IrCo2PdGa4 (C2/m), C2/m order by r2SCAN meta-GGA -> calculated density 10.93 g/cm3, mean NN distance 2.564 angstrom, lattice parameter a 7.301 angstrom, unit-cell parameter b 12.62 angstrom, length of lattice vector c 7.302 angstrom, conventional unit cell angle β 109.7 deg
Hf$_5$TiC$_4$N$_2$ (C2/m, #12) by r2SCAN meta-GGA -> calculated density 11.90 g/cm3, mean NN distance 2.251 angstrom, lattice parameter a 16.72 angstrom, unit-cell parameter b 3.225 angstrom, length of lattice vector c 5.581 angstrom, conventional unit cell angle β 109.5 deg
MoPt$_2$Cu (I4/mmm, #139) by r2SCAN meta-GGA -> calculated density 15.88 g/cm3, mean NN distance 2.712 angstrom, lattice parameter a 3.835 angstrom, length of lattice vector c 7.817 angstrom, mean distance d$_{avg}$ of the 12 nearest atoms from the Pt site 2.729 angstrom
Ru$_3$Co$_2$Al$_5$ (P2/m, #10) by r2SCAN meta-GGA -> calculated density 7.355 g/cm3, mean NN distance 2.505 angstrom, lattice parameter a 6.529 angstrom, unit-cell parameter b 2.944 angstrom, length of lattice vector c 6.530 angstrom, conventional unit cell angle β 90.01 deg